First-principles data

Compound	Symmetry	Case	Method	Remark	Result
amorphous In-Ga-Zn oxide (In:Ga:Zn = 1:1:2)	-	O atom (bonded to 1 In, 1 Ga and 2 Zn; 3.21 Å from the defect) at an O vacancy (charge +2; the missing O was bonded to 2 In and 2 Zn; nearest metals In at 2.0 Å, Zn at 2.4 Å, In at 2.5 Å, Zn at 3.2 Å and Zn at 3.3 Å)	r2SCAN	such values missed their lab check; a learned potential made the glass; includes a lasting rearrangement of the glass	¹⁷O quadrupolar coupling constant C_Q -2.24 MHz; asymmetry ηQ of the quadrupole coupling tensor 0.52
gas-phase dissociative electron attachment e⁻ + SiMe2(SiH3) → SiMe2⁻ + SiH3	-	-	CCSD(T)//ωB97X-D3(BJ)	not checked against measurements	0 K thermochemical limit for the reaction 1.79 eV
a-GaZnO (Ga:Zn = 5:1)	-	H atom (nearest O at 0.989 and 2.92 Å; its O has Ga at 1.90 Å (which has 5 O), Ga at 1.96 Å (4 O)) at an O vacancy holding two H (charge +1; as one H on metal and a hydroxyl; the missing O was bonded to 3 Ga; nearest metals Ga at 1.8 Å, Ga at 1.9 Å, Ga at 2.3 Å, Zn at 2.8 Å and Ga at 3.0 Å)	r2SCAN	a learned potential made the glass; this form is never the stable one in HSE06	s-orbital spin population in the atom's PAW sphere -0.002 electrons
a free-standing (101) film of 8 cation layers cut from polar orthorhombic (Pca21) HfO2	-	polar axis c, with 1 × (O replaced by N on the positive face and O replaced by F on the negative face) per 36 Å² cell	r2SCAN+rVV10	not checked against measurements	cation interlayer relaxation Δd_1,2 vs. bulk (counted from the P+ surface) -7.0 %; cation interlayer relaxation Δd_2,3 vs. bulk (counted from the P+ surface) -0.1 %; cation interlayer relaxation Δd_3,4 vs. bulk (counted from the P+ surface) 1.4 %; cation interlayer relaxation Δd_4,5 vs. bulk (counted from the P+ surface) 0.4 %; cation interlayer relaxation Δd_5,6 vs. bulk (counted from the P+ surface) -1.7 %; cation interlayer relaxation Δd_6,7 vs. bulk (counted from the P+ surface) 5.7 %
CH₃CHCH(a) → CH₃CCH(a) + H(a) on the Rh(211) facet	-	-	rev-vdW-DF2	this method missed its lab check	activation energy from the adsorbed reactant 0.36 eV
4H-SiC	P63mc	P on Si's site next to a vacancy of C, 4H polytype, charge -1, on the C site with 4 Si at 1.89 Å and the Si site with 4 C at 1.89 to 1.90 Å	r2SCAN	such values missed their lab check	initial-state C 1s core-level binding energy shift relative to the pristine crystal, averaged over 2 atoms at 2.4 Å from the defect center (lower value of 2 inequivalent site types at that distance) 0.15 eV; initial-state C 1s core-level binding energy shift relative to the pristine crystal for an atom 2.4 Å from the defect center (higher value of 2 inequivalent site types at that distance) 0.33 eV; initial-state C 1s core-level binding energy shift relative to the pristine crystal, averaged over 2 atoms at 3.1 Å from the defect center (lower value of 2 inequivalent site types at that distance) -0.48 eV; initial-state C 1s core-level binding energy shift relative to the pristine crystal for an atom 3.1 Å from the defect center (higher value of 2 inequivalent site types at that distance) -0.08 eV; initial-state C 1s core-level shift ΔEB with respect to the perfect crystal for the atom at 3.2 Å from the defect centre -0.11 eV; C 1s binding-energy shift from the defect-free crystal in the initial-state approximation (average of 2 atoms 3.3 Å from the defect center) -0.56 eV
methylated amorphous SiO2 (a model of SiOCH), with 2.8 Si-CH3 and 1.4 OH per nm²	-	reaction C8H18O3P* + H2 → OctPO3H2 + H* at a full inhibitor layer of octylphosphonic acid (bound by OctPO3H2 + OH* → PC8H18O3* + H2O; 0.7 per nm²), 1.45 nm² cell, gas at 10 Pa	transition-state theory on optB88-vdW//r2SCAN+rVV10	r2SCAN+rVV10 missed its lab check on layers' densities and losses; crowded by its periodic images; one patch of a glass that a learned potential made; the slab may have a lower form	Arrhenius activation energy of the reaction from the adsorbed state at 250 °C 1.65 eV; base-10 logarithm of the unimolecular rate constant from the adsorbed state in s⁻¹ at 250 °C -5.2; log10 of the back-reaction rate constant in s⁻¹ at 250 °C 8.0; log10 of the reactive uptake coefficient at 250 °C -16.9
bare Mo(110) surface	-	ordered monolayer of the carboxylic acid C11H5F17O2 (R-COOH → RCOO* + ½ H2, R = 1H,1H,2H,2H-perfluorodecyl)	BEEF-vdW on rev-vdW-DF2 geometries	not checked against measurements; a small difference, which magnifies errors; at one density or more, a carboxylate has bent over, and binds through its carbon too	incremental reaction energy per added molecule (2.38 → 2.86 nm⁻², negative if exothermic) -2.0 eV; incremental reaction energy per added molecule (2.86 → 3.58 nm⁻², negative if exothermic) -2.9 eV
wurtzite AlN containing 33.3 at.% scandium relative to total cations	-	(0001) thin film under -3% biaxial strain, one quasirandom Al₃₂Sc₁₆N₄₈ supercell, monodomain state	r2SCAN	not checked against measurements	second-order elastic constant C11 340 GPa; second-order elastic constant C12 168 GPa; second-order elastic constant C13 137 GPa; second-order elastic constant C33 296 GPa; second-order elastic constant C44 79 GPa
a shorted capacitor of tetragonal (P4mm) KNbO3 (001) between Rh(001) electrodes	-	17 cation planes thick, ending in KO, fcc Rh strained to fit the film, abrupt single-domain model, planes counted from the interface that the polarization points away from	r2SCAN+rVV10	not checked against measurements	N(EF) in cation plane 7 2.2e-06 per eV per cation; N(EF) in cation plane 8 2.2e-05 per eV per cation; N(EF) in cation plane 9 4e-07 per eV per cation; N(EF) in cation plane 10 3.5e-05 per eV per cation; N(EF) in cation plane 11 1.5e-06 per eV per cation; N(EF) in cation plane 12 0.00035 per eV per cation
polar orthorhombic (Pca21) HfO₂ with Ca on 3.12% of the cation sites and compensating vacancies on 1.56% of the O sites	-	(111)-oriented film at 0% epitaxial strain, biaxial, one Hf₃₁CaO₆₃ special quasirandom structure, uniform switching through the t-phase	PBEsol	the same calculation in r2SCAN+rVV10 missed its lab check; real films switch at far lower fields	intrinsic coercive field from the maximum slope of the switching path, forward 14.7 MV/cm; intrinsic switching field from the maximum slope of the energy path, backward 12.2 MV/cm
a-In–Ga–Zn–O with cation ratio In:Ga:Zn = 3:1:2	-	O atom (bonded to 3 In and 1 Zn at 2.04 to 2.19 Å), non-defective cell, melt-quench realization 7	LAK on r2SCAN geometries	such values missed their lab check; a learned potential made the glass	¹⁷O quadrupolar coupling constant C_Q -1.51 MHz
In₂O₃ in the amorphous phase	-	O atom (bonded to 5 In; to 4 In without the defect; 2.51 Å from the defect) at an O vacancy holding one H (charge +1; as H on metal; the missing O was bonded to 4 In; nearest metals In at 1.8 Å, In at 2.6 Å, In at 2.6 Å, In at 3.6 Å and In at 3.6 Å)	LAK on r2SCAN geometries	such values missed their lab check; a learned potential made the glass; includes a lasting rearrangement of the glass	¹⁷O quadrupolar coupling constant C_Q 2.73 MHz
HfZrO₄ (hafnium zirconium oxide)	Pc, No. 7	Cu_Hf defect, polar orthorhombic phase, Hf and Zr in alternate (001) planes, charge +1, spin 2, about C1 symmetry, nucleus: Zr with 7 O at 2.04 to 2.30 Å, 3.62 Å from the atom with the most spin	HSE06	hardly checked against measurements for such a metal; this charge is never the stable one; a lower, rearranged state exists; the isotropic part lacks core polarization	⁹¹Zr dipolar hyperfine term T (A∥ = a_iso + 2T) -0.75 MHz
a-In–Ga–Zn–O with cation ratio In:Ga:Zn = 2:1:1	-	In atom (neighbours O at 2.11, 2.13, 2.14, 2.21 and 2.27 Å; nearest metal Ga at 3.29 Å; 4.88 Å from the defect) at an O vacancy (charge +1; the missing O was bonded to 4 In; nearest metals In at 1.9 Å, In at 2.3 Å, In at 2.5 Å, In at 2.7 Å and In at 3.6 Å)	HSE06 on r2SCAN geometries	not checked against measurements; a learned potential made the glass; this method's Ga and In couplings were 30 to 70% too small in two measured radicals; the isotropic part lacks core polarization; this form is never the stable one in HSE06	A_iso(¹¹⁵In) 67.6 MHz; smallest-magnitude principal value of the ¹¹⁵In hyperfine tensor 65.9 MHz; A_mid(¹¹⁵In) (hyperfine principal value of intermediate magnitude) 66.0 MHz; principal ¹¹⁵In hyperfine coupling constant of greatest magnitude 71.0 MHz
gaseous tetrakis(tert-butoxo)titanium (Ti(OtBu)4)	-	Ti atom (bonded to 4 O), isolated molecular species	HSE06 ΔSCF on r2SCAN+rVV10 geometries	less sure for a transition metal in a compound	Ti 2p3/2 chemical shift referenced to the titanium atom bonded to 4 Cl in the free TiCl₄ molecule -2.63 eV
product complex of the gas-phase ligand exchange Ni(CH2CHCH2)Cp + SiH3N(CH3)2 → Ni(N(CH3)2)Cp + SiH3CH2CHCH2	-	spin multiplicity 1	ωB97X-D3(BJ)	-	separation of the silicon and carbon atoms between which the reaction forms a bond 1.90 Å; Mayer bond index of the Si-C bond that the reaction creates 1.00
gas-phase dissociative ionization e⁻ + InMe(vinyl) → In(vinyl) + CH3⁺ + 2 e⁻	-	-	ωB97M-V//ωB97X-D3(BJ)	not checked against measurements	0 K thermochemical limit for the reaction 10.83 eV
gas-phase dissociation AlCpMe2 → AlCpMe + CH3	-	-	B2GP-PLYP-D3(BJ)//ωB97X-D3(BJ)	not checked against measurements	ΔE_diss(0 K) 3.23 eV
clean Si-Co-Si trilayer-terminated CoSi₂(111)	-	surface Co atom (bonded to H and 7 Si, and to C of the adsorbate; 0.4 Å below the adsorbate-free surface's top heavy atom) beside intact adsorbed MgCp2, at a coverage of 0.91/nm²	r2SCAN+rVV10	partly dissociated, with a bond stretched by over 18%	internuclear distance of the cobalt-hydrogen bond 1.72 Å; minimum Co–Si bond length 2.26 Å; longest Co–Si bond length 2.47 Å; d(Co–C_ads) 2.20 Å
reaction Rh(Me-amd)(CO)2(g) + 2 SiH2I2(g) → RhSi(s) + SiI4(g) + CH3CHNCH3(g) + HCN(g) + 2 CO(g) + 5/2 H2(g)	-	Me-amd: N,N'-dimethylacetamidinate	optB88-vdW//rev-vdW-DF2	this method missed its lab check, putting depositions too far uphill	ΔE_elec of reaction 1.29 eV; reaction free energy ΔG(T = 200 °C, pi = 1 bar for each gas) -1.78 eV; reaction free energy ΔG(T = 300 °C, pi = 1 bar for each gas) -2.34 eV; reaction free energy ΔG(T = 400 °C, pi = 1 bar for each gas) -2.89 eV
a-Al₂O₃ with OH coverage of 7.2 nm⁻²	-	Cl atom (in Cl3Hf; bonded to Hf, and to Al of the surface) of the adsorbed product of the step O-H* + HfCl4 → O-HfCl3* + HCl, at a coverage of 0.90/nm²	r2SCAN on r2SCAN+rVV10 geometries	one small patch, and a learned potential made the glass; the surface is metastable, as it has a lower form; the product may have lower forms	Bader effective charge of chlorine in the ground state -0.75 e; net Bader charge of the core-ionized chlorine atom, core-hole charge included 0.01 e; core-hole-induced increase in the adsorbate's Bader electron count (overestimates CT) 0.16
MgO (rock salt)	-	single-domain I4/mmm film, (001) orientation, biaxial strain of +2%, a ≤ b in pseudocubic notation, fixed cell at 0 K	LDA	not checked against measurements; r2SCAN+rVV10 misses the rise in permittivity seen in real (Be,Mg)O films	cross-plane relative permittivity εr from the D–E chord between ±1 MV/cm 8.05; field-induced polarization perpendicular to the film at 1 MV/cm 0.62 μC/cm²; energy-storage density W at 1 MV/cm normal to the film 0.31 J/cm³
gaseous GeCl2(OH)2	-	name: dichlorodihydroxygermane	ωB97X-D3(BJ)	-	Hirshfeld charge q(Ge) 0.54 e; per-atom Cl Hirshfeld charge -0.14 e; Hirshfeld (stockholder) charge on each hydroxo group -0.13 e